DFT results

Ag<sub>2</sub>GaSbSe<sub>4</sub> [Cmme] | PET-MAD-S 1.6 (machine-learned potential) | lowest ω<sub>opt</sub>(Γ) (< 0 if imaginary) -104.9 1/cm
TaPd<sub>2</sub>Cu [I4/mmm] | LDA | lowest ω<sub>opt</sub>(Γ) (< 0 if imaginary) 149.7 1/cm
beta-manganese pyrovanadate | HSE06 | lowest ω<sub>opt</sub>(Γ) (< 0 if imaginary) 95.65 1/cm
SrRh<sub>2</sub>Se<sub>6</sub> [P-31m] | MACE-MPA-0 (machine-learned potential) | lowest ω<sub>opt</sub>(Γ) (< 0 if imaginary) -36.27 1/cm
Mn<sub>4</sub>Hg<sub>2</sub>SeTe<sub>5</sub> [Cm] | MACE-MPA-0 (machine-learned potential) | lowest ω<sub>opt</sub>(Γ) (< 0 if imaginary) 23.12 1/cm
Hg2Zn3Se3Te2 [R3m] | SevenNet-0 (machine-learned potential) | lowest ω<sub>opt</sub>(Γ) (< 0 if imaginary) 19.78 1/cm
Ga4B3N7 [R3] | MACE-MPA-0 (machine-learned potential) | lowest ω<sub>opt</sub>(Γ) (< 0 if imaginary) 164.2 1/cm
Cu2CdPbS3Te [Cm] | PET-OMat-S (machine-learned potential) | lowest ω<sub>opt</sub>(Γ) (< 0 if imaginary) 48.66 1/cm
CoMn<sub>7</sub> [Fm-3m] | SevenNet-0 (machine-learned potential) (remark: not the ground state) | lowest ω<sub>opt</sub>(Γ) (< 0 if imaginary) 35.41 1/cm
NaTiSe<sub>4</sub> [P2<sub>1</sub>/c], +3% biaxial strain in the (010) plane, other dimensions held | PBEsol | lowest ω<sub>opt</sub>(Γ) (< 0 if imaginary) 27.91 1/cm
V<sub>2</sub>Mo<sub>2</sub>O<sub>7</sub> [C2/m] | PET-OMat-S (machine-learned potential) (remark: doubtful: it relaxed to a cell whose proportions differ from the given one's by over 8%) | lowest ω<sub>opt</sub>(Γ) (< 0 if imaginary) -54.01 1/cm
RuCo<sub>2</sub>NiGe<sub>2</sub> [P3m1] | PBEsol | lowest ω<sub>opt</sub>(Γ) (< 0 if imaginary) 109.1 1/cm
CuAuIn [Imma] | PET-OMat-S (machine-learned potential) | lowest ω<sub>opt</sub>(Γ) (< 0 if imaginary) -29.66 1/cm
CdZn<sub>4</sub>S<sub>2</sub>Te<sub>3</sub> [Cm] | PET-OMAD-S (machine-learned potential) | lowest ω<sub>opt</sub>(Γ) (< 0 if imaginary) 44.03 1/cm
ZnPb3O4 [Amm2] | PBEsol | lowest ω<sub>opt</sub>(Γ) (< 0 if imaginary) -125.6 1/cm | strong optical absorption onset E<sub>onset</sub> at 10 μm⁻¹ 1.873 eV | reflectance (589 nm) 29.15 % | real refractive index (589 nm) 3.154 | absorption index k at 589 nm 0.743 | real refractive index (193 nm) 1.809
La4ZrN5 [I4/m] | PBEsol | lowest ω<sub>opt</sub>(Γ) (< 0 if imaginary) -208.9 1/cm
Zr<sub>2</sub>HgSn [P4/mmm] | PET-OMat-S (machine-learned potential) | lowest ω<sub>opt</sub>(Γ) (< 0 if imaginary) 71.90 1/cm
Cs<sub>2</sub>PbF<sub>6</sub> [Fm-3m] | r²SCAN | lowest ω<sub>opt</sub>(Γ) (< 0 if imaginary) 43.36 1/cm | direction-averaged optical dielectric constant 2.144 | direction-averaged n(0) 1.464 | birefringence (n<sub>e</sub> − n<sub>o</sub>) 0.000
HfRuGe [P-6m2] | PBEsol | lowest ω<sub>opt</sub>(Γ) (< 0 if imaginary) 85.75 1/cm
Ta<sub>2</sub>PtAl<sub>3</sub> [R-3m] | EAM (force field) (remark: doubtful: it relaxed to a cell whose proportions differ from the given one's by over 8%) | lowest ω<sub>opt</sub>(Γ) (< 0 if imaginary) -47.03 1/cm
La3ScAl5Ga6 [F222] | MACE-MPA-0 (machine-learned potential) | lowest ω<sub>opt</sub>(Γ) (< 0 if imaginary) 53.55 1/cm
Al<sub>5</sub>N<sub>2</sub>Sb<sub>3</sub> [Cm] | PET-MAD-S 1.6 (machine-learned potential) | lowest ω<sub>opt</sub>(Γ) (< 0 if imaginary) 47.75 1/cm
C<sub>6</sub>H<sub>15</sub>Cl<sub>3</sub>CuN<sub>2</sub>O [Pna2<sub>1</sub>], at 1 GPa | CHGNet 0.3.0+D3(BJ) (machine-learned potential) | lowest ω<sub>opt</sub>(Γ) (< 0 if imaginary) 20.42 1/cm
LiNbOsSn [F-43m] | PET-OMAD-S (machine-learned potential) | lowest ω<sub>opt</sub>(Γ) (< 0 if imaginary) 160.2 1/cm